Calculated properties

When the C_O–Ta_Hf complex in monoclinic HfO2 [P2_1/c] (charge +2, spin 1/2, on the O site with 3 Hf at a mean 2.08 Å, about C1 symmetry, nucleus: Hf with 7 O at 2.03 to 2.24 Å, 3.11 Å from the atom with the most spin) is calculated with DD-PBE0 on HSE06 geometries (remark: hardly checked against measurements for such a metal; the isotropic part lacks core polarization), the isotropic ¹⁷⁷Hf hyperfine coupling a is 27.8 MHz and the axial ¹⁷⁷Hf hyperfine coupling b (A∥ = a + 2b) is 1.96 MHz.
When the C_O–F_O complex in HfZrO4 [Pc] (polar orthorhombic phase, Hf and Zr in alternate (001) planes, charge -2, spin 1/2, on the O site with 1 Hf and 2 Zr at a mean 2.11 Å and the O site with 2 Hf and 2 Zr at a mean 2.19 Å, about C1 symmetry, nucleus: Hf with 7 O at 2.03 to 2.26 Å, 3.38 Å from the atom with the most spin) is calculated with PBEsol on HSE06 geometries (remark: hardly checked against measurements for such a metal; the isotropic part lacks core polarization), the isotropic ¹⁷⁷Hf hyperfine coupling a is 30.2 MHz and the axial ¹⁷⁷Hf hyperfine coupling b (A∥ = a + 2b) is -1.00 MHz.